Computed values

Q: What does HSE06-D3(BJ)//r2SCAN+rVV10 with a CCSD(T) cluster correction give for the etch step (*Ge)GeH3 + HCl(g) → *GeH + GeH3Cl(g) (HCl breaking the last Ge-Ge back bond) on Ge(111), with one H on each top Ge atom (1.25 nm² cell) (remark: r2SCAN+rVV10 missed its lab check on barriers)?
A: The barrier height ΔE‡ above the adsorbed pre-reaction complex is 1.82 eV, the transition state energy E<sub>TS</sub> referenced to the free reactants is 1.68 eV, the reverse barrier from the adsorbed products is 1.90 eV and the ΔE<sub>overall</sub> (maximum of later-state minus earlier-state energy, incl. desorption) is 1.82 eV.

Q: What does HSE06-D3(BJ)//r2SCAN+rVV10 give for the reaction O-VCl3* + NH3 → O-VCl2(NH2)* + HCl (co-reactant's ligand exchange; following O-H* + VCl4 → O-VCl3* + HCl; the grafted V is bonded to one O and one OH of the surface) on α-cristobalite SiO<sub>2</sub>(101) with single silanols (one OH per surface Si) at 4.9 per nm² (1.63 nm² cell) (remark: r2SCAN+rVV10 missed its lab check on barriers; a lower path may exist)?
A: The ΔE‡ (from the adsorbed state) is 1.77 eV, the relative energy of the transition state (zero = separated reactants) is 0.40 eV, the reverse barrier from the adsorbed products is 0.17 eV and the ΔE‡_overall, largest rise from any state to a subsequent one, desorption step included is 1.86 eV.

Task: estimate the rev-vdW-DF2//r2SCAN+rVV10 result for the ligand transfer O* + SOF2 → O-SOF* + F*, which hands F to a top Mo atom (originally bonded to 6 O) on clean α-MoO<sub>3</sub>(010) surface (1.29 nm² cell) (remark: not checked against measurements; the slab may be too thin).
Answer: barrier height measured from the adsorbed state 1.49 eV, apparent activation barrier relative to the separated reactants 1.33 eV, transition-state energy relative to the final state, E<sub>TS</sub> − E<sub>FS</sub> 0.87 eV and overall activation barrier (maximum energy increase from any state to a subsequent one) 1.49 eV

Q: What does rev-vdW-DF2//r2SCAN+rVV10 give for the reaction NH3(g) → NH2* + H* (dissociative adsorption) at two bonded surface atoms (bare C and bare C) on otherwise H-covered diamond(110) (1.07 nm² cell) (remark: r2SCAN+rVV10 missed its lab check on barriers)?
A: The ΔE‡ (from the adsorbed state) is 1.10 eV, the relative energy of the transition state (zero = separated reactants) is 0.86 eV and the reverse barrier height E<sub>b</sub>,rev is 2.73 eV.

Q: What does RPBE//r2SCAN+rVV10 give for the reaction NH3 → NH2* + H* (dissociative adsorption) on InP(110) surface without adsorbates (1.47 nm² cell) (remark: r2SCAN+rVV10 missed its lab check on barriers)?
A: The ΔE‡ (from the adsorbed state) is 1.94 eV, the relative energy of the transition state (zero = separated reactants) is 1.23 eV and the reverse barrier height E<sub>b</sub>,rev is 0.24 eV.

Q: What does rev-vdW-DF2//r2SCAN+rVV10 give for the reaction H2S(g) → SH* + H* (dissociative adsorption; SH goes to the Al atom and H to the As atom) at two bonded surface atoms (bare Al and bare As) on bare AlAs(110) (1.36 nm² cell) (remark: r2SCAN+rVV10 missed its lab check on barriers)?
A: The intrinsic activation energy (adsorbed state to transition state) is 0.87 eV, the transition state energy E<sub>TS</sub> referenced to the non-interacting reactants is -0.13 eV and the energy barrier in the reverse direction is 1.03 eV.

Q: What does HSE06-D3(BJ)//r2SCAN+rVV10 give for the reaction O-H* + SiH2Cl2 → O-SiH2Cl* + HCl (first ligand exchange) on hydroxylated m-ZrO<sub>2</sub>(-111) with 4.5 bridging OH groups per nm² (1.33 nm² cell) (remark: r2SCAN+rVV10 missed its lab check on barriers; a higher saddle may lie on the way; the saddle covers only part of the step)?
A: The ΔE‡ (from the adsorbed state) is 0.70 eV, the relative energy of the transition state (zero = separated reactants) is -1.48 eV and the ΔE‡_overall, largest rise from any state to a subsequent one, desorption step included is 1.61 eV.

Task: estimate the HSE06-D3(BJ)//r2SCAN+rVV10 result for the etch step (*Si)(*SiH)2Si(OCH3) + H2O(g) → (*Si)(*SiH)Si(OCH3)(OH) + *SiH2 (H2O breaking the Si-Si chain bond) on hydrogen-terminated silicon (110) with one Si-H bond per top-layer atom (1.25 nm² cell) (remark: r2SCAN+rVV10 missed its lab check on barriers).
Answer: barrier height ΔE‡ above the adsorbed pre-reaction complex 2.25 eV, transition state energy E<sub>TS</sub> referenced to the free reactants 2.05 eV, back-reaction barrier 1.65 eV and overall reaction barrier, taken as the greatest climb from any state to one after it 2.25 eV

Q: What does ωB97M-V//r2SCAN+rVV10 give for the etch step *Ga + *AsH + HF(g) + NH3(g) → *Ga-F + *AsH-H + NH3(g) (HF splitting its H-F bond over Ga and AsH, with NH3 as the proton's relay) on GaAs(110), with one OH on each top Ga and one H on each top As (1.35 nm² cell) (remark: not checked against measurements; the surface is metastable, as it has a lower form)?
A: The activation energy from an intermediate is 2.12 eV and the apparent activation barrier relative to the separated reactants is 0.71 eV.

Task: estimate the RPBE//r2SCAN+rVV10 result for the reaction NH3(g) + CH3* → NH2* + CH4(g) (exchange with a surface group; the molecule's H atom bonds to the surface group's C atom, and the rest of the molecule stays on the surface) at a surface Ga atom on otherwise clean GaN(10-10) under −1.5% in-plane strain (a neighbouring N bears H, 1.28 nm² cell) (remark: not checked against measurements; a higher saddle may lie on the way; the barrier may be largely the molecule's release from another site; the saddle covers only a later part of the step).
Answer: ΔE‡ (from the adsorbed state) 1.48 eV and relative energy of the transition state (zero = separated reactants) 0.46 eV

Task: estimate the HSE06-D3(BJ)//r2SCAN+rVV10 with a CCSD(T) cluster correction result for the etch step (*GeH)(*Si)2Si(OH) + HF(g) + HF(g) → (*GeH)(*Si)2SiF + HF(g) + H2O(g) (HF replacing OH, with a second HF as the proton's relay) on dimerized Si<sub>0.5</sub>Ge<sub>0.5</sub>(100) with OH at the Si end and H at the Ge end of each dimer, on alternating sides of the row (at the Si that starts bonded to O at 1.66, Si at 2.35, Si at 2.36 and Ge at 2.47 Å, whose 1.66 Å bond breaks, 1.22 nm² cell) (remark: r2SCAN+rVV10 missed its lab check on barriers; one random arrangement of the alloy).
Answer: barrier height ΔE‡ above the adsorbed pre-reaction complex 1.17 eV, transition state energy E<sub>TS</sub> referenced to the free reactants -0.09 eV, reverse barrier from the adsorbed products 1.01 eV and ΔE<sub>overall</sub> (maximum of later-state minus earlier-state energy, incl. desorption) 1.17 eV

Q: What does r2SCAN+rVV10 give for the reaction SiH2Cl2 → SiH2Cl* + Cl* (dissociative adsorption) on bare Ta(110) surface (1.23 nm² cell) (remark: this method missed its lab check on barriers; no saddle was found)?
A: The activation barrier relative to the start of the reaction pathway is 0.00 eV.

Task: estimate the HSE06-D3(BJ)//r2SCAN+rVV10 result for the reaction O-H* + Ni(acac)2 → O-Ni(acac)* + Hacac (first ligand exchange) on hydroxylated α-Al2O3(0001), with 15.3 bridging OH per nm² (1.37 nm² cell) (remark: r2SCAN+rVV10 missed its lab check on barriers; a spin crossing wasn't calculated; a structure isn't fully relaxed).
Answer: ΔE‡ (from the adsorbed state) 0.83 eV and ΔE‡_overall, largest rise from any state to a subsequent one, desorption step included 1.60 eV

Task: estimate the r2SCAN+rVV10 result for the reaction Se-Se + H2 → Se-H + H-Se of one molecule with one Se-Se bond in GeSe<sub>2</sub> with an amorphous structure (at the bond with the lowest transition state found) (remark: barely checked against measurements; a learned potential made the glass; probably about 0.2 eV too low, to judge by coupled cluster on molecules; a higher saddle may lie on the way).
Answer: reaction barrier measured from the molecule's most stable state beside the bond 0.97 eV

Q: What does rev-vdW-DF2//r2SCAN+rVV10 give for the ligand transfer F* + Hhfac → hfac* + HF, which hands hfac to a top Sn atom (originally bonded to 5 O and 1 F) on fluorinated rutile SnO2(110), with 9.3 F per nm² (1.29 nm² cell) (remark: r2SCAN+rVV10 missed its lab check on barriers; a lower path may exist; sensitive to the slab's thickness)?
A: The barrier height measured from the adsorbed state is 0.97 eV, the apparent activation barrier relative to the separated reactants is 0.52 eV and the reverse barrier from the adsorbed products is 0.24 eV.

Q: What does HSE06-D3(BJ)//r2SCAN+rVV10 give for the ligand transfer O* + TaF5 → O-TaF4* + F*, which hands F to a top Hf atom (originally bonded to 6 O) on clean monoclinic HfO<sub>2</sub>(-111) surface (1.31 nm² cell) (remark: not checked against measurements; a higher saddle may lie on the way)?
A: The barrier height measured from the adsorbed state is 0.69 eV, the apparent activation barrier relative to the separated reactants is -2.88 eV and the transition-state energy relative to the final state, E<sub>TS</sub> − E<sub>FS</sub> is 0.49 eV.

Q: What does rev-vdW-DF2//r2SCAN+rVV10 give for the reaction H2O(g) → OH* + H* (dissociative adsorption; OH goes to the Sn atom and H to the Ge atom) at the two atoms of one dimer (bare Ge and bare Sn) on otherwise hydrogen-covered germanium (001)-(2×1) surface (2.56 nm² cell) (remark: r2SCAN+rVV10 missed its lab check on barriers)?
A: The ΔE‡ (from the adsorbed state) is 1.06 eV, the relative energy of the transition state (zero = separated reactants) is 0.57 eV and the reverse barrier height E<sub>b</sub>,rev is 1.21 eV.

Task: estimate the ωB97M-V//r2SCAN+rVV10 result for the etch step (*N)2Si(OH)2 + H2O(g) + NH3(g) → (*N)Si(OH)3 + *NH + NH3(g) (H2O breaking the Si-N back bond, with NH3 as the proton's relay; once the site has reacted with 1 H2O; the site also has a dative bond to *NH2) on β-Si3N4(0001) with 6.0 NH2 and 6.0 NH per nm² (1.50 nm² cell) (remark: r2SCAN+rVV10 missed its lab check on barriers; a barrierless path may exist; a higher saddle may lie on the way; a lower path may exist; other bonds change too; the saddle covers only a later part of the step).
Answer: barrier height measured from the adsorbed state 2.70 eV and apparent activation barrier relative to the separated reactants 1.76 eV

Task: estimate the HSE06-D3(BJ)//r2SCAN+rVV10 result for the reaction OH* + H2O2 → OOH* + H2O (surface group's replacement) on bixbyite In<sub>2</sub>O<sub>3</sub>(111) with a bridging hydroxyl coverage of 3.4 OH/nm² (1.78 nm² cell) (remark: not checked against measurements; a higher saddle may lie on the way; the barrier may be largely the molecule's release from another site; the saddle may be that of another motion).
Answer: ΔE‡ (largest minimum-to-saddle-point energy rise) 0.44 eV, relative energy of the transition state (zero = separated reactants) -0.97 eV, activation energy of the reverse reaction starting from an intermediate 0.07 eV and ΔE‡_overall, largest rise from any state to a subsequent one, desorption step included 1.09 eV

Q: What does r2SCAN+rVV10 give for the etch step COF2(g) → COF (on 1 Ga and 1 O) + F (on 2 Ga), with the surface's Ga-O parted (COF2 breaking its C-F bond) on β-Ga<sub>2</sub>O<sub>3</sub>(010) surface without terminating groups (1.37 nm² cell) (remark: not checked against measurements; no saddle was found; the barrier from the intact adsorbed state is unknown; the surface is metastable, as it has a lower form)?
A: The E<sub>a</sub> from the start of the path is 0.00 eV.

Q: What does RPBE//r2SCAN+rVV10 give for the reaction Si2H6(g) → SiH3* + SiH3* (dissociative adsorption; SiH3 goes to the Ga atom and SiH3 to the P atom) at the two atoms of one dimer (bare Ga and bare P) on clean GaP(001)-2×4 with mixed dimers (2.36 nm² cell) (remark: r2SCAN+rVV10 missed its lab check on barriers; the path's product lies well above the lowest)?
A: The intrinsic activation energy (adsorbed state to transition state) is 0.95 eV, the transition state energy E<sub>TS</sub> referenced to the non-interacting reactants is 1.14 eV, the energy barrier in the reverse direction is 0.52 eV and the overall E<sub>a</sub> (max. rise from any state to a later state) is 1.14 eV.

Q: What does RPBE//r2SCAN+rVV10 give for the reaction Al(CH3)2* → AlCH3* + CH3* (decomposition of an adsorbed fragment; the group's CH3 moves to a surface Al atom that is three or more bonds from its site, and its Al atom bonds to a surface N atom that is two bonds from its site) at two bonded surface atoms (Al-H and N-Al(CH3)2) on otherwise uncovered AlN(10-10) (1.23 nm² cell) (remark: r2SCAN+rVV10 missed its lab check on barriers)?
A: The E<sub>a</sub> is 0.21 eV and the energy barrier in the reverse direction is 0.51 eV.

Q: What does r2SCAN+rVV10 give for the reaction O-H* + O-GaEt2* → (O)2GaEt* + C2H6 (later ligand exchange; following O-H* + GaEt3 → O-GaEt2* + C2H6; the grafted Ga is bonded to two O of the surface) on amorphous InGaZnO<sub>4</sub> with 6.9 OH groups per square nanometer (1.16 nm² cell) (remark: this method missed its lab check on barriers; a higher saddle may lie on the way; a lower path may exist; one patch of a glass that a learned potential made)?
A: The activation energy E<sub>a</sub> is 1.64 eV and the reverse barrier from the adsorbed products is 0.76 eV.